* orthorhombic ordered Sn0.2Ge0.8 (space group #44): MACE-MPA-0 (machine-learned potential) GH 29.78 GPa, Young's modulus E in the Hill approximation 76.90 GPa, VRH Poisson's ratio 0.291, empirically predicted hardness HV 4.497 GPa